Formula; Symmetry; System; Theory; Result
intermetallic TiMnFe4; F-43m; +1.12% shear strain between [001] and [110]; DFT (PBEsol); "density of states within about 0.2 eV of the Fermi level 0.850 states/eV per atom; spin polarisation near the Fermi level 16.39 %; largest spin moment on one atom 3.185 μB; energy relative to the unstrained cell 0.531 meV/atom; shear stress 1.257 GPa"
KCoBr3 (potassium cobalt bromide); P63/mmc; spins alternating (0001) planes; DFT (PBEsol); "density of states within about 0.2 eV of the Fermi level 1.466 states/eV per atom; largest spin moment on one atom 2.189 μB; energy relative to the ferromagnetic start 104.2 meV per Co atom"
intermetallic Cu4Ag3Sn3; P3m1; -; MS-PBEl; density of states within about 0.2 eV of the Fermi level 0.361 states/eV per atom
TiReS3Se; R3m; -; HSE06+D3(BJ); "density of states within about 0.2 eV of the Fermi level 0.324 states/eV per atom; spin polarisation near the Fermi level 76.01 %; largest spin moment on one atom 0.410 μB"
intermetallic Sr4CaZn; P4/mmm; -; r2SCAN meta-GGA; density of states within about 0.2 eV of the Fermi level 1.157 states/eV per atom
intermetallic RuNi2Al3; P-3m1; +1.5% biaxial strain in the (11-20) plane; DFT (PBEsol); "density of states within about 0.2 eV of the Fermi level 0.516 states/eV per atom; energy relative to the unstrained cell 5.549 meV/atom; mean in-plane stress, positive in tension 4.662 GPa"
TaMoSi2C4; P3m1; -; vdW-DF3-opt1; density of states within about 0.2 eV of the Fermi level 0.403 states/eV per atom
intermetallic V5Mn4Cu; P4/mmm; at 3 GPa; v2-sregTM; density of states within about 0.2 eV of the Fermi level 0.537 states/eV per atom